First-principles data

| formula | symmetry | case | theory | average DOS within approximately ±0.2 eV of the Fermi level [states/eV per atom] | average band velocity magnitude at EF [10⁵ m/s] | energy relative to the unstrained structure [meV atom⁻¹] | uniaxial stress (tension positive) [GPa] |
|---|---|---|---|---|---|---|---|
| CuHf2Ru | Fm-3m | +1.6% [110] uniaxial strain | GGA-PBEsol | 0.730 | 3.812 | 1.698 | 2.104 |